First-principles data

DFT (r2SCAN) gives Ta substituting for Cr in K2MgH4Cr2O10 [P-1] (1 in 6) a net spin magnetic moment per cell of 1 μB and a maximum spin magnetic moment on a single atom of 0.761 μB.